Simulation summary

Q: What does r2SCAN give for Sc2Cu4Ga3Al (P-4m2)?
A: The mean atoms-in-molecules (AIM) charge on Sc is 1.60 e, the mean atoms-in-molecules (AIM) charge on Cu is -0.89 e, the mean atoms-in-molecules (AIM) charge on Ga is -0.38 e and the mean atoms-in-molecules (AIM) charge on Al is 1.48 e.

Q: What does r2SCAN give for the copper rhodium selenide Cu2RhSe4 (P2/m)?
A: The mean atoms-in-molecules (AIM) charge on Cu is 0.42 e, the mean atoms-in-molecules (AIM) charge on Rh is 0.32 e and the mean atoms-in-molecules (AIM) charge on Se is -0.29 e.

Task: estimate the r2SCAN result for the barium palladium fluoride BaPd3F9 (C2221).
Answer: mean atoms-in-molecules (AIM) charge on Ba 1.77 e, mean atoms-in-molecules (AIM) charge on Pd 1.34 e and mean atoms-in-molecules (AIM) charge on F -0.64 e

Task: estimate the r2SCAN result for Ba2Zn5Si3 (P4mm).
Answer: mean atoms-in-molecules (AIM) charge on Ba 1.21 e, mean atoms-in-molecules (AIM) charge on Zn -0.03 e and mean atoms-in-molecules (AIM) charge on Si -0.75 e

Task: estimate the r2SCAN result for intermetallic Y4Pd6Pt7 (Im-3m).
Answer: mean atoms-in-molecules (AIM) charge on Y 1.84 e, mean atoms-in-molecules (AIM) charge on Pd -0.41 e and mean atoms-in-molecules (AIM) charge on Pt -0.70 e

Q: What does r2SCAN give for intermetallic BaAg2In4 (Cmmm)?
A: The mean atoms-in-molecules (AIM) charge on Ba is 1.30 e, the mean atoms-in-molecules (AIM) charge on Ag is -0.57 e and the mean atoms-in-molecules (AIM) charge on In is -0.04 e.

Task: estimate the r2SCAN result for the tantalum iron phosphide TaFeP (Pnma).
Answer: mean atoms-in-molecules (AIM) charge on Ta 1.37 e, mean atoms-in-molecules (AIM) charge on Fe -0.07 e and mean atoms-in-molecules (AIM) charge on P -1.30 e

Task: estimate the r2SCAN result for the tantalum cobalt arsenide Ta4CoAs (I422).
Answer: mean atoms-in-molecules (AIM) charge on Ta 0.68 e, mean atoms-in-molecules (AIM) charge on Co -1.20 e and mean atoms-in-molecules (AIM) charge on As -1.51 e

Task: estimate the r2SCAN result for intermetallic La8NiIr3Au4 (R-3m).
Answer: mean atoms-in-molecules (AIM) charge on La 1.45 e, mean atoms-in-molecules (AIM) charge on Ni -1.36 e, mean atoms-in-molecules (AIM) charge on Ir -1.82 e and mean atoms-in-molecules (AIM) charge on Au -1.20 e

Q: What does r2SCAN give for KAlGe3O8 (Cm)?
A: The mean atoms-in-molecules (AIM) charge on K is 0.87 e, the mean atoms-in-molecules (AIM) charge on Al is 2.59 e, the mean atoms-in-molecules (AIM) charge on Ge is 2.54 e and the mean atoms-in-molecules (AIM) charge on O is -1.39 e.

Q: What does r²SCAN+rVV10 give for C6H8Cl2CuN2 (C2/m)?
A: The mean atoms-in-molecules (AIM) charge on N is -1.29 e, the mean atoms-in-molecules (AIM) charge on H is 0.08 e, the mean atoms-in-molecules (AIM) charge on Cu is 1.03 e, the mean atoms-in-molecules (AIM) charge on C is 0.36 e and the mean atoms-in-molecules (AIM) charge on Cl is -0.63 e.

Q: What does r²SCAN+rVV10 give for the calcium cerium thorium arsenide Ca2CeThAs4 (P2/m)?
A: The mean atoms-in-molecules (AIM) charge on Ca is 1.45 e, the mean atoms-in-molecules (AIM) charge on Ce is 1.67 e, the mean atoms-in-molecules (AIM) charge on Th is 2.01 e and the mean atoms-in-molecules (AIM) charge on As is -1.64 e.

Task: estimate the r²SCAN+rVV10 result for C36H34CoN2O6 (P-1).
Answer: mean atoms-in-molecules (AIM) charge on N -1.32 e, mean atoms-in-molecules (AIM) charge on H 0.06 e, mean atoms-in-molecules (AIM) charge on Co 1.41 e, mean atoms-in-molecules (AIM) charge on C 0.18 e and mean atoms-in-molecules (AIM) charge on O -1.25 e

Task: estimate the r2SCAN result for the lanthanum silver aluminum germanide La2AgAl3Ge4 (P-4m2).
Answer: mean atoms-in-molecules (AIM) charge on La 1.53 e, mean atoms-in-molecules (AIM) charge on Ag -0.37 e, mean atoms-in-molecules (AIM) charge on Al 1.32 e and mean atoms-in-molecules (AIM) charge on Ge -1.66 e

Task: estimate the r2SCAN result for intermetallic HfGa7 (Fm-3m).
Answer: mean atoms-in-molecules (AIM) charge on Hf 1.33 e and mean atoms-in-molecules (AIM) charge on Ga -0.19 e

Q: What does r2SCAN give for the platinum germanide Pt19Ge12 (C2)?
A: The mean atoms-in-molecules (AIM) charge on Pt is -0.48 e and the mean atoms-in-molecules (AIM) charge on Ge is 0.76 e.

Q: What does r2SCAN give for HfZrCu2Ge4 (P4mm)?
A: The mean atoms-in-molecules (AIM) charge on Hf is 1.57 e, the mean atoms-in-molecules (AIM) charge on Zr is 1.53 e, the mean atoms-in-molecules (AIM) charge on Cu is -0.17 e and the mean atoms-in-molecules (AIM) charge on Ge is -0.69 e.

Task: estimate the r²SCAN+rVV10 result for the rubidium potassium cadmium bromide RbKCd2Br6 (C2/c).
Answer: mean atoms-in-molecules (AIM) charge on Rb 0.83 e, mean atoms-in-molecules (AIM) charge on K 0.85 e, mean atoms-in-molecules (AIM) charge on Cd 1.07 e and mean atoms-in-molecules (AIM) charge on Br -0.64 e

Q: What does r2SCAN give for intermetallic Y2Cu2Al3 (C2/m)?
A: The mean atoms-in-molecules (AIM) charge on Y is 1.54 e, the mean atoms-in-molecules (AIM) charge on Cu is -2.00 e and the mean atoms-in-molecules (AIM) charge on Al is 0.31 e.

Q: What does r2SCAN give for Ta3MnFe2 (Cmmm)?
A: The mean atoms-in-molecules (AIM) charge on Ta is 0.79 e, the mean atoms-in-molecules (AIM) charge on Mn is -0.75 e and the mean atoms-in-molecules (AIM) charge on Fe is -0.82 e.

Q: What does r2SCAN give for YAu5Al2 (Immm)?
A: The mean atoms-in-molecules (AIM) charge on Y is 1.86 e, the mean atoms-in-molecules (AIM) charge on Au is -1.12 e and the mean atoms-in-molecules (AIM) charge on Al is 1.88 e.

Task: estimate the r²SCAN+rVV10 result for Mg(BC4N4)2·6H2O (P-1).
Answer: mean atoms-in-molecules (AIM) charge on Mg 1.78 e, mean atoms-in-molecules (AIM) charge on B 2.13 e, mean atoms-in-molecules (AIM) charge on C 0.60 e, mean atoms-in-molecules (AIM) charge on O -1.29 e, mean atoms-in-molecules (AIM) charge on N -1.34 e and mean atoms-in-molecules (AIM) charge on H 0.63 e

Q: What does r2SCAN give for antiperovskite Sc3InC (Pm-3m)?
A: The mean atoms-in-molecules (AIM) charge on Sc is 1.55 e, the mean atoms-in-molecules (AIM) charge on In is -2.28 e and the mean atoms-in-molecules (AIM) charge on C is -2.38 e.

Task: estimate the r2SCAN result for cesium pentafluoroaluminate (Cs2AlF5) (Pmn21).
Answer: mean atoms-in-molecules (AIM) charge on Cs 0.93 e, mean atoms-in-molecules (AIM) charge on Al 2.63 e and mean atoms-in-molecules (AIM) charge on F -0.90 e

Q: What does r2SCAN give for intermetallic Ca2Ag5Zn4 (Fmmm)?
A: The mean atoms-in-molecules (AIM) charge on Ca is 1.44 e, the mean atoms-in-molecules (AIM) charge on Ag is -0.52 e and the mean atoms-in-molecules (AIM) charge on Zn is -0.07 e.

Q: What does r²SCAN+rVV10 give for the barium gold telluride BaAuTe2 (I-42d)?
A: The mean atoms-in-molecules (AIM) charge on Ba is 1.40 e, the mean atoms-in-molecules (AIM) charge on Au is -0.36 e and the mean atoms-in-molecules (AIM) charge on Te is -0.52 e.

Task: estimate the r2SCAN result for intermetallic YCrAl5 (P4/mmm).
Answer: mean atoms-in-molecules (AIM) charge on Y 1.36 e, mean atoms-in-molecules (AIM) charge on Cr -1.06 e and mean atoms-in-molecules (AIM) charge on Al -0.06 e

Q: What does r2SCAN give for intermetallic ZrPt2Zn (Pmmn)?
A: The mean atoms-in-molecules (AIM) charge on Zr is 1.84 e, the mean atoms-in-molecules (AIM) charge on Pt is -1.09 e and the mean atoms-in-molecules (AIM) charge on Zn is 0.34 e.

Task: estimate the r²SCAN+U result for the cesium calcium uranium oxide Cs2CaU2O7 (I4/mmm).
Answer: mean atoms-in-molecules (AIM) charge on Cs 0.84 e, mean atoms-in-molecules (AIM) charge on Ca 1.68 e, mean atoms-in-molecules (AIM) charge on U 2.80 e and mean atoms-in-molecules (AIM) charge on O -1.28 e

Task: estimate the r2SCAN result for intermetallic LuZn12 (I4/mmm).
Answer: mean atoms-in-molecules (AIM) charge on Lu 1.58 e and mean atoms-in-molecules (AIM) charge on Zn -0.13 e

Task: estimate the r2SCAN result for ZnO (F-43m).
Answer: mean atoms-in-molecules (AIM) charge on Zn 1.28 e and mean atoms-in-molecules (AIM) charge on O -1.28 e

Q: What does r2SCAN give for ordered Mg2.5Zn0.5Pd2 (P4/mmm)?
A: The mean atoms-in-molecules (AIM) charge on Mg is 1.58 e, the mean atoms-in-molecules (AIM) charge on Pd is -1.66 e and the mean atoms-in-molecules (AIM) charge on Zn is -1.24 e.